Calculated properties

Task: estimate the GGA-PBEsol result for V substituting for Ti in BaPbTi2O6 (space group I4mm) (1 in 6).
Answer: substitution energy 2.41 eV

Q: What does LDA give for S substituting for Se in WVSe2Te2 (space group P-6m2) (1 in 8) (remark: doubtful: it includes the strain energy of another functional's geometry)?
A: The substitution energy is -0.72 eV.

Q: What does GGA-PBE give for Si substituting for Al (10-fold site) in RuCuAl4 (space group R-3m) (1 in 16) (remark: doubtful: it includes the strain energy of another functional's geometry)?
A: The substitution energy is -0.25 eV.

Task: estimate the GGA-PBEsol result for the point defect Ge_{In} in indium(III) phosphide (site fraction 1/27) (remark: doubtful).
Answer: substitution energy 0.94 eV

Q: What does PET-OMat-S (machine-learned potential) give for Na substituting for Ca (next to 1 Ca, 12 Mg and 3 Sr) in SrCa3Mg8 (space group P3m1) (1 in 9)?
A: The substitution energy is 0.41 eV.

Task: estimate the GGA-PBEsol result for the point defect In_{Sn} (site 8 of 10) in GeSn5 (space group P1) (site fraction 1/20).
Answer: substitution energy 0.30 eV

Q: What does r²SCAN give for the point defect F_{O} in rutile-type silicon dioxide (site fraction 1/16) (remark: doubtful)?
A: The substitution energy is 5.19 eV.

Q: What does PBE+D3(BJ) give for the point defect I_{Te} (site 2 of 2) in SSe2TeZr2 (space group P3m1) (site fraction 1/8)?
A: The substitution energy is -0.99 eV.